Simulation summary

formula & symmetry & functional & result \\
\hline
CdCr2PaO8 & I-4m2 & r2SCAN+U & mh (∥ ab) 32 m0; hole effective mass along the c axis 0.62 m0 \\
K4V2O5Se2 & C2/m & DFT (r2SCAN) & hole mass along the b-axis 1.8 m0; hole effective mass along a 4.5 m0 \\
TlIn2IO8 & Cmmm & DFT (r2SCAN) & hole effective mass along the c axis 1.0 m0; hole effective mass along a 1.1 m0; hole mass along the b-axis 12 m0 \\
Mg2TiSnO6 & R3 & DFT (r2SCAN) & mh (∥ ab) 3.6 m0; hole effective mass along the c axis 7.6 m0 \\
Na3Ce2ZrSe6 & C2/m & r2SCAN+rVV10 & hole mass along the b-axis 2.3 m0; effective mass of holes at an angle of 15° to [101] 5.1 m0; effective mass of holes at an angle of 15° to [10−1] 27 m0 \\
Ca2RhSbO6 & P21/c & DFT (r2SCAN) & mh at 9° to the (100) plane normal 1.9 m0; hole mass along the b-axis 2.0 m0; hole effective mass mh* at 9° from [001] 2.3 m0 \\
PbPuBr6 & C2/m & r2SCAN+rVV10 & effective mass of holes at an angle of 2° to [101] 0.48 m0; effective mass of holes at an angle of 2° to [10−1] 1.2 m0; hole mass along the b-axis 5.7 m0 \\
C10H16CoN2O4S4 & P21/c & r2SCAN+rVV10 & hole mass along the b-axis 5.0 m0; hole effective mass mh* at 9° from [001] 22 m0 \\
CsSn & I41/acd & DFT (r2SCAN) & mh (∥ ab) 1.2 m0; hole effective mass along the c axis 0.84 m0 \\
CsGaBr3 & P21/c & r2SCAN+rVV10 & hole mass along the b-axis 1.7 m0; hole effective mass along the c axis 13 m0 \\
NH4BeCl3 & P1 & r2SCAN+rVV10 & hole effective mass along a 5.9 m0; hole effective mass at 5° from the normal to the ac plane 12 m0 \\
K4PdP2S8 & P-1 & r2SCAN+rVV10 & hole effective mass mh* at 2° from [010] 2.5 m0; hole effective mass mh* at 4° from [001] 3.4 m0; mh at 4° to the (100) plane normal 15 m0 \\